Simulation summary

Within PBEsol, an isolated sheet of niobium disulfide (space group P6_3mc, no. 186) (2 ML) is found to have a work function of 5.39 eV.
Within HSE06@PBE, NaPb2ReO6 (space group Fm-3m) is found to have a theoretical band gap of 2.98 eV.
Ba3ZrHf2O9 (space group P4/mmm, no. 123) was studied in HSE03, where its theoretical widest gap near the Fermi level equals 4.644 eV and its theoretical gap between filled and empty levels equals 4.644 eV.
Within PBEsol, the (010) surface of RhCo2 (space group Immm, no. 71) (thickness t = 3.6 Å) is found to have a work function of 4.63 eV.
Within PBE, the (11-20) surface of NbTiN2 (space group P3m1) (6.4 Å film) is found to have a mean distance to the nearest neighbour of 1.939 Å, a distance between the film's outermost nuclei of 4.867 Å and a shortest distance between two atoms of 1.891 Å.
The (0001) surface of Pt2Sn3 (space group P6_3/mmc, no. 194) (thickness t = 13.0 Å) was studied in LDA, where its work function equals 4.16 eV.
Within PBEsol, the (110) surface of zinc-blende SiGe (space group F-43m) (15.7 Å film, hydrogen-capped) is found to have an electron affinity of 3.64 eV.
Within AM05, the neutral Cu_{i} defect in HfGeZrTiO8 (space group C2, no. 5) (calculated in a cell of 24 atoms) is found to have a net spin moment of the cell of 1 μB and a largest spin moment on one atom of 0.472 μB.
An isolated sheet of antimony trisulfide (space group R-3m, no. 166) (1 layer thick) was studied in LDA, where its ionization energy equals 6.05 eV.
Experimentally, bulk MgTiO3 (R-3) has a band gap of 3.7 eV (298 K). Within r2SCAN+rVV10, the (0001) surface of ilmenite-type magnesium titanate (thickness t = 4.6 Å) is found to have a theoretical smallest direct gap of 3.932 eV.
Measurements on In2O3 (Ia-3) find an electron affinity of 4.5 eV. The (0001) surface of corundum-type In2O3 (space group R-3c) (4.9 Å film) was studied in PBE, where its electron affinity equals 4.42 eV.
An isolated sheet of TiSnS4 (space group C2/m, no. 12) (3 ML) was studied in PBE+D3(BJ), where its mean distance to the nearest neighbour equals 2.466 Å, its height between the outermost atoms equals 14.28 Å and its mean spacing of the layers equals 5.673 Å.